First-principles data

Calculations on orthorhombic Al8Ir2V (001) (space group Immm) (16.6 Å film) with HISS+SOC yield a work function of 4.70 eV.